Ba₂O₆SbTb in Fm3̄m, p-type transport by hybrid DFT (HSE06) => absolute Seebeck coefficient S(T = 900 K) at doping level N = 1e+18 cm⁻³ 847 uV/K, absolute Seebeck coefficient S(T = 900 K) at doping level N = 1e+19 cm⁻³ 648 uV/K, absolute Seebeck coefficient S(T = 900 K) at doping level N = 1e+20 cm⁻³ 450 uV/K, absolute Seebeck coefficient S(T = 900 K) at doping level N = 1e+21 cm⁻³ 252 uV/K
Tm2NiAs2 in P63/mmc, holes by r2SCAN+SOC (remark: The undoped crystal's own electrons and holes change the coefficient by 10 μV/K or more up to 10²¹ per cm³ at 300 K, up to 10²¹ at 600 K and up to 10²¹ at 900 K, and the second set's often at heavier doping and lower temperature too. Those values, of which some even have their sign reversed, hang on the overlap, and on giving electrons and holes the same relaxation time. r2SCAN can close a real gap. In the DFT code and without spin-orbit coupling, HSE06 gives these bands no gap) => absolute Seebeck coefficient S(T = 900 K) at doping level N = 1e+18 cm⁻³ -25 uV/K, absolute Seebeck coefficient S(T = 900 K) at doping level N = 1e+19 cm⁻³ -25 uV/K, absolute Seebeck coefficient S(T = 900 K) at doping level N = 1e+20 cm⁻³ -24 uV/K, absolute Seebeck coefficient S(T = 900 K) at doping level N = 1e+21 cm⁻³ -9 uV/K
BaO₆SbTa in P3̄1c, free carriers (electrons) by r2SCAN+SOC => absolute Seebeck coefficient S(T = 900 K) at doping level N = 1e+18 cm⁻³ -663 uV/K, absolute Seebeck coefficient S(T = 900 K) at doping level N = 1e+19 cm⁻³ -464 uV/K, absolute Seebeck coefficient S(T = 900 K) at doping level N = 1e+20 cm⁻³ -266 uV/K, absolute Seebeck coefficient S(T = 900 K) at doping level N = 1e+21 cm⁻³ -80 uV/K
CuS₃Sb in R3̄, p-type transport by r2SCAN+SOC (remark: The undoped crystal's own electrons and holes change the coefficient by 10 μV/K or more up to 10¹⁸ per cm³ at 300 K, up to 10¹⁹ at 600 K and up to 10²⁰ at 900 K, and the second set's often at heavier doping and lower temperature too. Those values, of which some even have their sign reversed, hang on the gap, and on giving electrons and holes the same relaxation time. r2SCAN usually makes a gap too narrow. HSE06 gives these bands a gap of 0.86 eV) => absolute Seebeck coefficient S(T = 900 K) at doping level N = 1e+18 cm⁻³ -51 uV/K, absolute Seebeck coefficient S(T = 900 K) at doping level N = 1e+19 cm⁻³ 8 uV/K, absolute Seebeck coefficient S(T = 900 K) at doping level N = 1e+20 cm⁻³ 285 uV/K, absolute Seebeck coefficient S(T = 900 K) at doping level N = 1e+21 cm⁻³ 166 uV/K
HP2-silicon disulfide in P2₁/c, free carriers (electrons) by HSE06+SOC => absolute Seebeck coefficient S(T = 900 K) at doping level N = 1e+18 cm⁻³ -652 uV/K, absolute Seebeck coefficient S(T = 900 K) at doping level N = 1e+19 cm⁻³ -454 uV/K, absolute Seebeck coefficient S(T = 900 K) at doping level N = 1e+20 cm⁻³ -257 uV/K, absolute Seebeck coefficient S(T = 900 K) at doping level N = 1e+21 cm⁻³ -82 uV/K
SrC2O2N2 in R3c, electrons by r2SCAN+SOC => absolute Seebeck coefficient S(T = 900 K) at doping level N = 1e+18 cm⁻³ -799 uV/K, absolute Seebeck coefficient S(T = 900 K) at doping level N = 1e+19 cm⁻³ -601 uV/K, absolute Seebeck coefficient S(T = 900 K) at doping level N = 1e+20 cm⁻³ -402 uV/K, absolute Seebeck coefficient S(T = 900 K) at doping level N = 1e+21 cm⁻³ -205 uV/K
Y3Mg2Sb3O14 in R-3m, holes by HSE06+SOC => absolute Seebeck coefficient S(T = 900 K) at doping level N = 1e+18 cm⁻³ 819 uV/K, absolute Seebeck coefficient S(T = 900 K) at doping level N = 1e+19 cm⁻³ 621 uV/K, absolute Seebeck coefficient S(T = 900 K) at doping level N = 1e+20 cm⁻³ 422 uV/K, absolute Seebeck coefficient S(T = 900 K) at doping level N = 1e+21 cm⁻³ 224 uV/K
B₂MgO₆Sn in R3̄, free carriers (electrons) by HSE06+SOC => absolute Seebeck coefficient S(T = 900 K) at doping level N = 1e+18 cm⁻³ -606 uV/K, absolute Seebeck coefficient S(T = 900 K) at doping level N = 1e+19 cm⁻³ -408 uV/K, absolute Seebeck coefficient S(T = 900 K) at doping level N = 1e+20 cm⁻³ -219 uV/K, absolute Seebeck coefficient S(T = 900 K) at doping level N = 1e+21 cm⁻³ -79 uV/K